r²SCAN+rVV10 gives Sb_2 on clean GaAs(110) (lowest-energy flat-lying configuration) a shortest Sb-Sb distance within the cluster of 2.80 Å, a shortest distance to a surface Ga atom of 2.59 Å, a net Bader charge on the cluster of 0.12 e, a net Hirshfeld spin moment on the cluster of 0.0 μB and an adhesion energy against the free cluster frozen in this shape (positive if bound) of 2.31 eV.